Simulation summary

| Crystal | Space group | System | Method | Energy relative to the unstrained cell [meV/atom] | Uniaxial stress, positive in tension [GPa] |
|---|---|---|---|---|---|
| zinc tin antimonide | I-42d, No. 122 | +2.4% strain applied along the [110] axis | PET-MAD-S 1.6 (machine-learned potential) | 3.211 | 1.426 |